{"compound": "COOH on Rh(211) with 5.6 preadsorbed Cl atoms per nm²", "system": "A = 1.07 nm²", "method": "rev-vdW-DF2", "remark": "the layer rearranges into a higher form than its reference, and a lower one may exist", "net atoms-in-molecules (AIM) charge of the adsorbate [e]": -0.20, "Δφ on adsorption [eV]": 0.18, "highest harmonic wavenumber of the adsorbate [cm-1]": 3471}
{"compound": "CHCHCC(O)CH2CH2CC on the (100) surface of iridium", "method": "rev-vdW-DF2", "net atoms-in-molecules (AIM) charge of the adsorbate [e]": -1.18, "ΔΦ (after minus before adsorption) at one adsorbate per 1.19 nm² [eV]": -1.12, "highest harmonic wavenumber of the adsorbate [cm-1]": 3026}